Simulation summary

r²SCAN+rVV10 predicts that rhombohedral In6Se3S2 (R-3m, #166) has a bulk modulus K of 43 GPa.
ensemble Monte Carlo (on r²SCAN's valleys corrected by HSE06, with an input set by hand) predicts that tetragonal Ag2BeSiSe4 (I-4, #82) (bands: hse06, direction: fastest, kelvin: 300, field: 100, length: 50, mass: 0.27, screening: 0.045) (remark: with an input chosen by hand) has a peak electron drift velocity of 1.37 10⁷ cm/s, a field required for 90% of maximum electron velocity of 56 kV/cm, an electric field at peak electron drift velocity of 79 kV/cm, a (v_peak − vd(2E_peak))/v_peak for electrons of 25 %, a drift velocity of electrons in an electric field of 100 kV/cm of 1.30 10⁷ cm/s and an average carrier energy for electrons under a 100 kV/cm applied field of 0.325 eV.
DFT-r2SCAN predicts that orthorhombic HoCoGe (Pnma, #62) has a bulk modulus K of 86 GPa.
AMSET without the carriers' screening of phonons (r²SCAN's bands fitted to HSE06's, with spin-orbit coupling) predicts that Cu2MgGeSe4 (I-42m) has a relative contribution of polar optical phonons to electron scattering in the pure crystal at 600 K of 92 %, a best-to-worst-axis S²σ ratio at 600 K from AMSET, at the electron concentration that maximizes the best-axis S²σ of 1.1, a maximum n-type power factor along the best axis at 600 K (AMSET) of 8.5 μW/(cm K²), an electron conductivity σn at 600 K (10¹⁹ electrons/cm³, AMSET) of 283 S/cm and an AMSET-calculated mobility at 600 K for an electron concentration of 10¹⁹ cm⁻³ of 176 cm2/V·s.